Calculated properties

| Crystal | Symmetry | Case | Method | Remark | Theoretical smallest direct gap [eV] |
|---|---|---|---|---|---|
| Sn3PtS6Se2 | #156 | +2.4% uniaxial strain along [11-20] | vdW-DF-cx | doubtful: the gap is so narrow that the bands may be crossed or inverted | 1.117 |
| MgAg2GeSe4 | #121 | - | WC | doubtful: the gap is so narrow that the bands may be crossed or inverted | 0.127 |
| ZnAsInS4 | Imma | - | PBEsol | - | 1.496 |
| ZnBr3 | #5 | on the lattice of HgBr3 | HSE06 | doubtful: it relaxed to a cell whose proportions differ from the given one's by over 8% | 3.660 |
| ordered Cs0.5Rb1.5Te | #115 | - | r²SCAN | - | 2.239 |
| AgPbSeF | P4/nmm | -1.5% biaxial strain in the (001) plane, other dimensions held | N12 | - | 1.622 |
| Pb2Zn2SSe3 | #160 | - | evGW@r2SCAN | - | 1.784 |
| Al3PAsSb | Cm | at 0.5 GPa | DD-RSH-CAM | - | 1.471 |
| lead metaniobate | #12 | - | HSE06 | - | 4.164 |
| Na2TiSe3 | Imm2 | - | WC | - | 1.740 |
| Rb2HgGeSe4 | I-42m | -0.5% biaxial strain in the (100) plane | HSE06 | - | 2.699 |
| KCu3Se2 | #164 | on the lattice of RbCu3Se2 | evGW@r2SCAN | - | 2.376 |